Calculated properties

We ran DFT (r2SCAN) on InAuY [P6̄2m, no. 189] and found that its DOS at the Fermi level is 0.34 per eV per atom.

When PaLa₂Tl₂S₆ [C2/m, no. 12] is calculated with r2SCAN+rVV10, the magnetization M is 0.09 μB/atom.

When Mn₈Ba₈O₂₁ [Pm, no. 6] is calculated with hybrid DFT (HSE06), the computed smallest direct gap is 2.52 eV.

When Ca2VPt7P3 [I-4m2] is calculated with DFT (r2SCAN), the DOS at the Fermi level is 0.39 per eV per atom.